{"compound": "β-Li₂SO₄", "space_group": "P2₁/c, no. 14", "system": "-2.25% [010] uniaxial strain, lateral dimensions fixed", "method": "r²SCAN+D3(BJ)", "remark": "doubtful", "directionally averaged hole effective mass (harmonic mean) [m_0]": 6.097}
{"compound": "CuCo", "space_group": "P3m1, no. 156", "system": "+1% (0001) biaxial strain", "method": "MEAM (force field)", "strain-induced change in total energy [meV/atom]": 2.110, "average in-plane stress (σxx + σyy)/2 (tensile > 0) [GPa]": 2.856}
{"compound": "Sn₄S₃Se₅", "space_group": "Cm, no. 8", "system": "Cm ordering, 33% unlike pairs", "method": "HSEsol", "calculated Eg (direct) [eV]": 1.200}
{"compound": "NbWMo2S8", "space_group": "P3m1", "system": "+0.75% biaxial strain in the (0001) plane", "method": "PBE+D3(BJ)", "V/N [Å^3/atom]": 17.8}